Simulation summary

formula, symmetry, method, result, observed
Y2GaCu3O6, C2/m, HSE06, density 5.346 g/cm³; mean distance to the nearest neighbour 1.922 Å; lattice constant a 5.797 Å; lattice constant b 10.04 Å; lattice constant c 6.026 Å; β of the conventional cell 108.9 °, -
Y2PtCu, Fm-3m, r2SCAN, density 8.656 g/cm³; mean distance to the nearest neighbour 3.007 Å; lattice constant a 6.945 Å; mean distance from the Cu site to its 8 nearest neighbours 3.007 Å, -
Mg2InHf3Ir6, Immm, r2SCAN, density 15.70 g/cm³; mean distance to the nearest neighbour 2.749 Å; lattice constant a 4.417 Å; lattice constant b 6.691 Å; lattice constant c 13.26 Å; mean distance from Mg to its 8 nearest neighbours 2.756 Å, -
Mg2GeSiP4, I-4, HSE06, density 2.649 g/cm³; mean distance to the nearest neighbour 2.333 Å; lattice constant a 5.740 Å; lattice constant c 10.39 Å; mean distance from the Ge site to its 4 nearest neighbours 2.331 Å, -
LaNi3Zn2, P6/mmm, r2SCAN, density 8.099 g/cm³; mean distance to the nearest neighbour 2.540 Å; lattice constant a 5.250 Å; lattice constant c 3.828 Å; mean distance from the Ni site to its 8 nearest neighbours 2.533 Å, -
CuInGa4O8, F-43m, r2SCAN, density 6.395 g/cm³; mean distance to the nearest neighbour 2.002 Å; lattice constant a 8.471 Å; mean distance from Ga to its 6 nearest neighbours 2.001 Å, -
K2Na2STe, P4mm, r2SCAN, density 2.592 g/cm³; mean distance to the nearest neighbour 3.055 Å; lattice constant a 4.813 Å; lattice constant c 7.851 Å; mean distance from the K site to its first shell of neighbours 3.685 Å, -
Ta2VMoGa2, P-4m2, r2SCAN, density 11.46 g/cm³; mean distance to the nearest neighbour 2.606 Å; lattice constant a 3.612 Å; lattice constant c 7.197 Å; mean distance from the Ta site to its 5 nearest neighbours 2.659 Å, -
TiPtPdZn, I-4m2, r2SCAN, density 11.80 g/cm³; mean distance to the nearest neighbour 2.714 Å; lattice constant a 3.972 Å; lattice constant c 7.402 Å; mean distance from the Ti site to its 12 nearest neighbours 2.746 Å, -
Zr2Ru3Sn, P-3m1, r2SCAN, density 9.898 g/cm³; mean distance to the nearest neighbour 2.775 Å; lattice constant a 4.567 Å; lattice constant c 5.614 Å; mean distance from the Zr site to its 8 nearest neighbours 2.794 Å, -
zinc-blende GaP, F-43m, r2SCAN, density 4.129 g/cm³; mean distance to the nearest neighbour 2.361 Å; lattice constant a 5.451 Å; mean distance from Ga to its 4 nearest neighbours 2.361 Å, "density = 4.13 g/cm³ (theoretical density), a = 5.45 Å (300 K)"
Al2InBNP3, Cm, r2SCAN, density 3.545 g/cm³; mean distance to the nearest neighbour 2.007 Å; lattice constant a 11.78 Å; lattice constant b 3.620 Å; lattice constant c 6.357 Å; β of the conventional cell 98.03 °, -